Computed values

Within RPBE//rev-vdW-DF2, scission of CH3CH2CH2* into CH3CHCH2* and H* on Si-terminated MnP-type RhSi(011) (cell axes ordered b < a < c) is found to have a forward activation barrier from the adsorbed reactant of 1.33 eV.
Within r2SCAN, Ru on C's site in Ti2CN (space group I41/amd) (an ordered alloy) (remark: not checked against measurements) is found to have a heat of solution of ruthenium (references: bulk Ru, diamond-phase carbon) of 6.67 eV.
A Cl atom (bonded to 3 Co of the surface) of reacted SiMe3Cl (split into C2H6Si (on Co), CH3 (on Co) and Cl (on Co)) on clean (0001) surface of cobalt (coverage 1.19 per nm²) was studied in PBEsol ΔSCF on r2SCAN+rVV10 geometries (remark: not checked against measurements; other products may be lower), where its core-level Cl 2p3/2 binding-energy shift (relative to Cl bonded to Si in gaseous SiMe3Cl, after adding the adsorbate-free surface's work function) equals -1.43 eV.
Within PBEsol, In at the Σ9 symmetric tilt boundary with GB plane (114) and tilt axis [1-10] in bcc Mo (one solute atom per 0.84 nm²) (remark: only its sign in r2SCAN was checked against measurements) is found to have a free-surface minus interface segregation energy per solute atom (Rice-Wang, negative = embrittling), with the solute at its as-cleaved surface site of -1.08 eV.
Within r2SCAN, the 14 O atoms (those within 4 Å of the defect) at an O vacancy holding two H (charge 0; as two H on metals; the missing O was bonded to 2 In and 1 Ga; nearest metals In at 2.0 Å, Ga at 2.0 Å, In at 2.9 Å, Ga at 3.6 Å and Ga at 3.9 Å) in amorphous InGaZnO4 (a-InGaZnO4) (remark: not checked against measurements; a learned potential made the glass; includes a lasting rearrangement of the glass) is found to have a mean O 1s binding energy shift in the initial-state approximation, relative to the same atoms without the defect of 0.08 eV.
gaseous TiCpH3 (name: (cyclopentadienyl)trihydridotitanium) was studied in ωB97X-D3(BJ), where its zero-point energy equals 2.821 eV.
Within rev-vdW-DF2, the transition state for diffusion of C into the stepped Ir(211) surface (1.4 C atoms/nm², between its most stable site up to 2.15 Å deep and that 2.15 to 4.3 Å deep) is found to have a height of C relative to the top atomic plane of the clean surface of -3.02 angstrom, a nearest C–Ir separation of 1.86 angstrom and a net Bader charge of C of -0.44 e.
Within optB88-vdW//rev-vdW-DF2, Ti(NH)I3 adsorbed on N/Ti-terminated TiN(100) (remark: the same calculation in rev-vdW-DF2 missed its lab check) is found to have a formation energy referenced to solid Ti and gas-phase HI, NH3 and H2 of -7.77 eV.
Within HSE06 on r2SCAN geometries, a Ga atom (bonded to 5 O; 3.97 Å from the defect) at an O vacancy (charge +2; the missing O was bonded to 3 Ga; nearest metals Ga at 2.1 Å, Ga at 2.1 Å, Ga at 2.3 Å, Ga at 2.7 Å and Ga at 3.1 Å) in amorphous Ga2O3 (a-Ga2O3) (remark: such values missed their lab check; a learned potential made the glass) is found to have a nuclear quadrupole coupling constant C_Q of ⁷¹Ga of 28.3 MHz.
NO adsorbed on the clean Cu(111) surface (coverage 1.14 per nm², intact) was studied in vdW-DF2, where its shortest bond from adsorbate N to surface Cu equals 2.04 angstrom.
Within ωB97M-V//ωB97X-D3(BJ), gaseous CrO(OH) (name: hydroxooxochromium) (remark: spin-contaminated) is found to have a Cr 3d contribution to the hole orbital after ionisation without geometry relaxation of 39 %, a Cr 4s contribution to the hole orbital after ionisation without geometry relaxation of 28 %, an O 2p contribution to the hole orbital after ionisation without geometry relaxation of 27 %, a vacated-MO fraction outside the free atoms' occupied AO shells (vertical ionization) of 6 % and an RMS radius of the orbital vacated by vertical ionization of 1.4 angstrom.
Within TASK, H_i point defect near the interface of a-HfO2 on a-InGaZn4O7 (3.4 Å into the amorphous InGaZn4O7 from interface 1, bonded to 1 O at charge +1, bonded to 2 Zn at charge -1) (remark: one site in one model; one charge is only metastable; the glass itself may hold the carrier; the same calculation in HSE06 missed its lab check) is found to have a thermodynamic transition level ε(+1/-1) relative to the valence band maximum of amorphous InGaZn4O7 of 2.51 eV.
Within RPBE//r2SCAN+rVV10, the etch step (*N)2SnF2 + HCl(g) → (*N)SnClF2 + *NH (HCl breaking the Sn-N back bond; once the site has reacted with 1 HF; Sn in place of the reacting Si atom; the site also has a dative bond to *NH2) on β-Si3N4(0001) with surface group densities of 6.0 nm⁻² for NH2 and 6.0 nm⁻² for NH (1.50 nm² cell) (remark: r2SCAN+rVV10 missed its lab check on barriers; a higher saddle may lie on the way) is found to have a barrier height relative to the separated reactants of 2.95 eV and an energy barrier for the reverse reaction, starting from an intermediate of 2.86 eV.
Within scalar-relativistic r2SCAN, an isolated system of one neutral xenon atom and one neutral cesium atom (lowest electronic state found) is found to have a highest occupied orbital eigenvalue εH at 0.8 Å of -4.06 eV, a highest occupied orbital eigenvalue εH at 0.9 Å of -3.03 eV, a highest occupied orbital eigenvalue εH at 1 Å of -3.11 eV, a highest occupied orbital eigenvalue εH at 1.1 Å of -2.69 eV, a highest occupied orbital eigenvalue εH at 1.2 Å of -1.84 eV and a highest occupied orbital eigenvalue εH at 1.3 Å of -2.59 eV.
Within transition-state theory on PBEsol with r2SCAN+rVV10's prefactor, a molybdenum adatom on silver (100) (remark: the same calculation in r2SCAN+rVV10 missed its lab check on barriers; the prefactor is assumed, and may be tenfold off) is found to have a kex per path, adatom ↔ surface atom (T = 25 °C) of 190 s⁻¹, a kex per path, adatom ↔ surface atom (T = 100 °C) of 21000 s⁻¹, a kex per path, adatom ↔ surface atom (T = 250 °C) of 4.4e+06 s⁻¹ and a kex per path, adatom ↔ surface atom (T = 400 °C) of 8.5e+07 s⁻¹.
Within r2SCAN+rVV10, charge-compensated La-doped tetragonal ZrO2 (P42/nmc) with La on 6.25% of cation sites and vacancies on 1.56% of O sites (clamped to the polar phase's (111) plane at +2% biaxial strain, in its own lowest orientation, one quasi-random Zr30La2O63 cell) (remark: the tetragonal cell is distorted, and is tetragonal only on average) is found to have an ECN of La of 7.5, a mean bond distance of La to its bonded neighbours of 2.442 angstrom, an ECN of Zr of 6.4, a mean bond distance of Zr to its bonded neighbours of 2.150 angstrom, an ECN of O of 3.3 and a mean bond distance of O to its bonded neighbours of 2.160 angstrom.
the monoanion [Ru(P2O7)(H2O)4]⁻ in water solution (octahedral, doublet, ligand bound by 2 phosphoryl O; ligand, in any protonation state: pyrophosphate) was studied in B3LYP-D4/C-PCM with 12 explicit outer waters, where its average bond distance between Ru and the phosphoryl O of the ligand equals 2.006 angstrom, its mean Ru–O(aqua) distance equals 2.092 angstrom, its number of hydrogen bonds donated to outer-sphere water molecules equals 6 and its total number of HBs accepted from the outer solvating waters equals 10.
Within r2SCAN+rVV10//rev-vdW-DF2, the reaction CH3C(C)C(CH2)(CH3)O* → CH3C(C)C(CH)(CH3)O* + H* on Ru(0001) (remark: not checked against measurements) is found to have a ΔEr (each adsorbed species calculated separately) of -0.07 eV.
Within r2SCAN+rVV10, the reaction Al* + F* + SiCl4(g) → AlCl* + SiFCl3(g) at a top Al atom (originally bonded to 3 O and 3 F) on fluorinated α-Al2O3(0001) with 15.3 F/nm² (1.37 nm² cell) (remark: not checked against measurements) is found to have a reaction energy for uptake of the ligand of 0.61 eV.
Within LAK on r2SCAN geometries, an In atom (bonded to 5 O; 2.98 Å from the defect) at interstitial H (charge -1; as a hydroxyl; nearest metals In at 2.4 Å, In at 2.7 Å, In at 2.7 Å, In at 2.8 Å and In at 3.0 Å) in amorphous indium-gallium oxide (1:2 In:Ga) (remark: such values missed their lab check, which had only other elements; a learned potential made the glass; it may ionize in a larger cell; metals trap two of the electrons, and in HSE06 such forms are almost never as stable as charge +1; includes a lasting rearrangement of the glass) is found to have an indium-115 quadrupolar coupling C_Q of -154 MHz.
Within rev-vdW-DF2//r2SCAN+rVV10, tricarbonyl(trimethylenemethane)ruthenium adsorbed on a full inhibitor layer of acetylacetone (enol) (bound by Hacac + OH* → C5H7O2* + H2O; 3.1 per nm²) on amorphous Ta2O5 with 4.7 OH/nm² (1.27 nm² cell) (remark: not checked against measurements; one patch of a glass that a learned potential made; the slab has a lower form) is found to have an adsorption energy for molecular (undissociated) adsorption, negative if favorable of -0.63 eV.
An O atom (bonded to 2 In, 1 Ga and 1 Zn; 3.04 Å from the defect) at an O vacancy holding two H (charge 0; as two H on metals; the missing O was bonded to 1 In and 3 Zn; nearest metals Zn at 1.9 Å, Zn at 2.1 Å, In at 2.1 Å, Zn at 2.8 Å and Zn at 3.3 Å) in amorphous In-Ga-Zn-O (In:Ga:Zn = 3:1:1) was studied in HSE06 on r2SCAN geometries (remark: such values missed their lab check; a learned potential made the glass), where its ¹⁷O C_Q equals 2.36 MHz.
A C atom (bonded to N and 2 C; C-N 1.37 Å, C-C 1.41 to 1.45 Å) of intact adsorbed benzotriazole on bare RuAl(110) (coverage 1.00 per nm²) was studied in RPBE ΔSCF on r2SCAN+rVV10 geometries (remark: its lab check passed, but had no case like this), where its C 1s BE (vs. EF, one-point calibration to experiment) equals 284.93 eV.
Within ωB97M-V/SMD//B3LYP-D4 with no outer waters, [Ti(C6H11NO4)(OH)2] in aqueous solution (distorted octahedral, singlet, ligand bound by 1 alcohol O, 1 alcohol OH, 1 amine N and 1 carboxyl O, protonated at coordinated alcohol O; ligand, in any protonation state: bicinate) is found to have a Ti partial atomic charge (IAO) of 1.44 e, an intrinsic atomic orbital charge on the bicinate ligand of -0.65 e, a mean IAO partial charge on the OH ligands of -0.39 e and an IAO partial charge of the most positively charged hydrogen atom of 0.425 e.
Within r2SCAN+rVV10, Mo-substituted HfO2 in the antipolar orthorhombic Pbca structure with 12.5% dopant and 6.25% compensating vacancies, both on the cation sublattice (stress-free, one quasi-random Hf26Mo4O64 cell) is found to have an ECN of Mo of 5.3, a mean bond distance of Mo to its bonded neighbours of 1.921 angstrom, an ECN of Hf of 6.7, a mean bond distance of Hf to its bonded neighbours of 2.124 angstrom, an ECN of O of 3.1 and a mean bond distance of O to its bonded neighbours of 2.085 angstrom.
Within HSE06 ΔSCF on r2SCAN+rVV10 geometries, a Hf atom (in C9H24HfN3; bonded to 3 N, and to 2 N of the surface) of the adsorbed product of the step N-H* + Hf(NEtMe)4 → N-Hf(NEtMe)3* + HNEtMe on AlN(10-10) with one NH2 adsorbed at each top-layer Al site and one H at each top-layer N site (coverage 1.08 per nm²) (remark: not checked against measurements; the product may have lower forms; less sure for a transition metal in a compound) is found to have a Hf 4f7/2 binding energy minus that of Hf coordinated to 4 N in gas-phase TEMAHf of -1.09 eV.
the reaction OSiO* → SiO* + O* on Si-terminated PtSi(011) (axes b < a < c) was studied in r2SCAN+rVV10//rev-vdW-DF2 (remark: the same calculation in rev-vdW-DF2 missed its lab check), where its forward activation barrier from the adsorbed reactant equals 1.84 eV.
atomic O adsorbed on α-cristobalite SiO2(101) with 4.9 single silanols per nm² (coverage 0.61 per nm²) was studied in rev-vdW-DF2//r2SCAN+rVV10 (remark: the same calculation in r2SCAN+rVV10 missed its lab check; at best metastable, as a reacted form is lower in r2SCAN+rVV10; a bond of the surface opens), where its adsorption energy (negative if bound) equals -1.52 eV and its adsorption energy E_ads, with ½ E(O2) as the adsorbate reference equals 1.56 eV.
the transition state of the gas-phase abstraction Pt(CH3)2(cod) + CH3 → Pt(cyclo[CH2CH2CHCHCH2CHCHCH])(CH3)2 + CH4 (doublet path; cod: 1,5-cyclooctadiene) was studied in ωB97X-D3(BJ), where its imaginary frequency ν‡ (absolute value) equals 1578 cm-1, its total Hirshfeld charge of the reactant 1 fragment equals 0.01 e and its net spin population on the first reactant fragment equals 0.44.
the aqueous oxidation of the Si-Si bond of SiH2-Si on an edge of a ten-atom cage cut from silicon and capped with H, as on a (100) face (a cluster model of silicon) by peracetic acid (3 further explicit waters, etchant at 1 mol/L, one-step oxidation) was studied in ωB97M-V/SMD//B3LYP-D4 (remark: this method missed its lab check), where its free energy of the pre-reaction complex with respect to the isolated reactants at 25 °C equals 23.4 kJ mol⁻¹, its Gibbs energy of the transition state relative to the separated reactants (2 Si-O bonds form, Si-Si breaks, O-O breaks and H transfer, 25 °C) equals 120.6 kJ/mol and its Gibbs free energy of the product complex relative to the separated reactants at 25 °C equals -445.3 kJ mol⁻¹.
The reaction MoOF5* + H2 → MoHF5(OH)* on amorphous TiO2 with 4.1 OH per nm², carrying the product of O-H* + MoF6 → O-MoF5* + HF (with that O pulled off the surface in the product's settled form) (1.46 nm² cell) was studied in r2SCAN+rVV10 (remark: one patch of a glass that a learned potential made; the precursor's own reaction is doubtful; the reference surface relaxed to a lower form), where its Bader charge on the reacting O atom in the transition state equals -0.81 e and its Bader charge on the reacting Mo atom in the transition state equals 2.96 e.
The reaction Si-H + H2 → Si-H + H2 of one molecule with one Si-H bond in a-SiCN:H with 39 at.% H (modeled as Si36N22C28H54) (at one 1.49 Å bond picked as typical, with the attacked Si bonded to 1 H, 1 N and 2 C, and the leaving H to 1 Si) was studied in PBE0-D3(BJ) on r2SCAN+rVV10 geometries (remark: the glass is a bond-switching model), where its theoretical gamma-point energy gap of the simulation cell before exposure to the molecule equals 5.67 eV, its theoretical Eg (supercell, Γ, pre-reaction complex) equals 5.66 eV, its theoretical supercell bandgap at the Γ point in the transition state equals 5.54 eV and its theoretical Γ-point band gap of the product supercell equals 5.67 eV.